Simulation summary

CdZnSeTe (P3m1) by PET-OMat-S (machine-learned potential) => energy of formation -0.6 eV/atom